Simulation summary

a parallel-plate capacitor of wurtzite-type Al$_{0.67}$Sc$_{0.33}$N(0001) with both Al(111) plates grounded (8 cation planes thick, ordered alloy with zigzag chains of the rarer cation, fcc Al strained to fit the film, abrupt single-domain model, with 1/3 N removed and 1/3 O added for each outermost cation at its top interface, polarized toward the top interface, at the interface that the polarization points toward) was studied in r²SCAN+rVV10 (remark: not checked against measurements; an electrode reconstructed), where its film–electrode spacing, measured from the outermost cations to the first electrode plane equals 2.56 Å, its out-of-plane buckling of the electrode's atomic layer adjacent to the film equals 0.09 Å, its net charge of the nearer electrode half by Bader partitioning, normalised to interface area equals -3.14 e/nm², its mean Bader charge q$_{Bader}$ of the film's outermost N equals -2.28 e, its mean Bader charge q$_{Bader}$ of the film's outermost O equals -1.63 e and its maximum height of the film's N atoms above its outermost cation plane equals -0.64 Å.
Within r²SCAN+rVV10, an orthorhombic (Pca2_1) Hf$_{0.5}$Zr$_{0.5}$O$_2$(001) ferroelectric capacitor with W(110) electrodes at zero bias (8 cation planes thick, ordered alloy, bcc W strained to fit the film, abrupt single-domain model, polarization counted from cubic fluorite, with Ti in place of all the outermost cations at its top interface, polarized away from the top interface, at the interface that the polarization points away from) (remark: not checked against measurements; the film reconstructed here) is found to have a film–electrode spacing, measured from the outermost cations to the first electrode plane of 2.80 Å, an out-of-plane buckling of the electrode's atomic layer adjacent to the film of 0.20 Å, a net charge of the nearer electrode half by Bader partitioning, normalised to interface area of 4.27 e/nm², a mean Bader charge q$_{Bader}$ of the film's outermost O of -1.20 e and a maximum height of the film's O atoms above its outermost cation plane of 1.52 Å.
Within r²SCAN+rVV10, a shorted capacitor of polar (Pca21) Hf0.5Zr0.5O2 (001) between Si-ended CoSi2(001) electrodes (8 cation planes thick, ordered alloy, fluorite-type CoSi2 strained to fit the film, abrupt single-domain model, polarization counted from cubic fluorite, at the interface that the polarization points away from) (remark: not checked against measurements; the electrode is strained by up to 5.1%) is found to have a film–electrode spacing, measured from the outermost cations to the first electrode plane of 2.85 Å, an out-of-plane buckling of the electrode's atomic layer adjacent to the film of 0.09 Å, a net charge of the nearer electrode half by Bader partitioning, normalised to interface area of 4.18 e/nm², a mean Bader charge q$_{Bader}$ of the film's outermost O of -1.50 e and a maximum height of the film's O atoms above its outermost cation plane of 1.22 Å.
an orthorhombic (Pca2_1) Hf$_{0.5}$Zr$_{0.5}$O$_2$(001) ferroelectric capacitor with Mo(110) electrodes at zero bias (8 cation planes thick, ordered alloy, bcc Mo strained to fit the film, abrupt single-domain model, polarization counted from cubic fluorite, with 1/2 H added for each outermost cation at its top interface, polarized toward the top interface, at the interface that the polarization points away from) was studied in r²SCAN+rVV10 (remark: not checked against measurements), where its film–electrode spacing, measured from the outermost cations to the first electrode plane equals 2.79 Å, its out-of-plane buckling of the electrode's atomic layer adjacent to the film equals 0.27 Å, its net charge of the nearer electrode half by Bader partitioning, normalised to interface area equals 3.13 e/nm², its mean Bader charge q$_{Bader}$ of the film's outermost O equals -1.24 e and its maximum height of the film's O atoms above its outermost cation plane equals 1.48 Å.
a shorted capacitor of polar (Pca21) Hf0.5Zr0.5O2 (111) between Ir(111) electrodes (8 cation planes thick, ordered alloy, fcc Ir strained to fit the film, abrupt single-domain model, polarization counted from cubic fluorite, at the interface that the polarization points toward) was studied in r²SCAN+rVV10 (remark: not checked against measurements), where its film–electrode spacing, measured from the outermost cations to the first electrode plane equals 2.77 Å, its out-of-plane buckling of the electrode's atomic layer adjacent to the film equals 0.18 Å, its net charge of the nearer electrode half by Bader partitioning, normalised to interface area equals -1.37 e/nm², its mean Bader charge q$_{Bader}$ of the film's outermost O equals -1.24 e and its maximum height of the film's O atoms above its outermost cation plane equals 0.78 Å.
a shorted capacitor of polar (Pca21) Hf0.5Zr0.5O2 (111) between Rh(111) electrodes (4 cation planes thick, ordered alloy, fcc Rh strained to fit the film, abrupt single-domain model, polarization counted from cubic fluorite, at the interface that the polarization points toward) was studied in r²SCAN+rVV10 (remark: not checked against measurements), where its film–electrode spacing, measured from the outermost cations to the first electrode plane equals 2.74 Å, its out-of-plane buckling of the electrode's atomic layer adjacent to the film equals 0.18 Å, its net charge of the nearer electrode half by Bader partitioning, normalised to interface area equals -1.16 e/nm², its mean Bader charge q$_{Bader}$ of the film's outermost O equals -1.25 e and its maximum height of the film's O atoms above its outermost cation plane equals 0.78 Å.
a shorted capacitor of wurtzite AlN (0001) between O-ended IrO2(101) electrodes (8 cation planes thick, rutile IrO2 strained to fit the film, single domain, at the interface that the polarization points toward) was studied in r²SCAN+rVV10 (remark: not checked against measurements; an electrode reconstructed; an interface reacted), where its film–electrode spacing, measured from the outermost cations to the first electrode plane equals 1.68 Å, its out-of-plane buckling of the electrode's atomic layer adjacent to the film equals 0.00 Å, its net charge of the nearer electrode half by Bader partitioning, normalised to interface area equals -6.82 e/nm², its mean Bader charge q$_{Bader}$ of the film's outermost N equals -2.37 e and its maximum height of the film's N atoms above its outermost cation plane equals -0.41 Å.
Within r²SCAN+rVV10, a capacitor at V = 0 (film: wurtzite AlN (0001), both electrodes: NbN (111) with N termination) (8 cation planes thick, rock-salt NbN strained to fit the film, abrupt single-domain model, at the interface that the polarization points away from) (remark: not checked against measurements; an electrode reconstructed) is found to have a film–electrode spacing, measured from the outermost cations to the first electrode plane of 2.34 Å, an out-of-plane buckling of the electrode's atomic layer adjacent to the film of 0.00 Å, a net charge of the nearer electrode half by Bader partitioning, normalised to interface area of 1.91 e/nm², a mean Bader charge q$_{Bader}$ of the film's outermost N of -2.06 e and a maximum height of the film's N atoms above its outermost cation plane of 0.52 Å.
Within r²SCAN+rVV10, an orthorhombic (Pca2_1) Hf$_{0.5}$Zr$_{0.5}$O$_2$(111) ferroelectric capacitor with Ru(0001) electrodes at zero bias (6 cation planes thick, ordered alloy, hcp Ru strained to fit the film, abrupt single-domain model, polarization counted from cubic fluorite, with La in place of all the outermost cations and 1/2 O removed for each outermost cation at its top interface, polarized toward the top interface, at the interface that the polarization points toward) (remark: not checked against measurements; the film reconstructed here) is found to have a film–electrode spacing, measured from the outermost cations to the first electrode plane of 3.01 Å, an out-of-plane buckling of the electrode's atomic layer adjacent to the film of 0.08 Å, a net charge of the nearer electrode half by Bader partitioning, normalised to interface area of -1.14 e/nm², a mean Bader charge q$_{Bader}$ of the film's outermost O of -1.24 e and a maximum height of the film's O atoms above its outermost cation plane of 1.22 Å.
a shorted capacitor of wurtzite GaN (0001) between Nb-ended NbN(111) electrodes (8 cation planes thick, rock-salt NbN strained to fit the film, single domain, at the interface that the polarization points toward) was studied in r²SCAN+rVV10 (remark: not checked against measurements; an interface reacted; the film reconstructed here), where its film–electrode spacing, measured from the outermost cations to the first electrode plane equals 3.00 Å, its out-of-plane buckling of the electrode's atomic layer adjacent to the film equals 0.00 Å, its net charge of the nearer electrode half by Bader partitioning, normalised to interface area equals 12.72 e/nm², its mean Bader charge q$_{Bader}$ of the film's outermost N equals -1.59 e and its maximum height of the film's N atoms above its outermost cation plane equals 1.89 Å.
Within r²SCAN+rVV10, a shorted capacitor of tetragonal (P4mm) BaTiO3 (001) between RuO2-ended SrRuO3(001) electrodes (17 cation planes thick, ending in BaO, cubic perovskite SrRuO3 strained to fit the film, abrupt single-domain model, with Sr in place of all the outermost cations at its top interface, polarized away from the top interface, at the interface that the polarization points away from) (remark: not checked against measurements) is found to have a film–electrode spacing, measured from the outermost cations to the first electrode plane of 2.01 Å, an out-of-plane buckling of the electrode's atomic layer adjacent to the film of 0.03 Å, a net charge of the nearer electrode half by Bader partitioning, normalised to interface area of -1.26 e/nm², a mean Bader charge q$_{Bader}$ of the film's outermost O of -1.16 e and a maximum height of the film's O atoms above its outermost cation plane of 0.06 Å.
Within r²SCAN+rVV10, wurtzite Al$_{0.75}$Sc$_{0.25}$N(0001) sandwiched between short-circuited B-terminated ZrB$_2$(0001) electrodes (8 cation planes thick, ordered alloy with zigzag chains of the rarer cation, AlB2-type ZrB2 strained to fit the film, abrupt single-domain model, at the interface that the polarization points away from) (remark: not checked against measurements) is found to have a film–electrode spacing, measured from the outermost cations to the first electrode plane of 2.31 Å, an out-of-plane buckling of the electrode's atomic layer adjacent to the film of 0.48 Å, a net charge of the nearer electrode half by Bader partitioning, normalised to interface area of 5.18 e/nm², a mean Bader charge q$_{Bader}$ of the film's outermost N of -2.20 e and a maximum height of the film's N atoms above its outermost cation plane of 0.53 Å.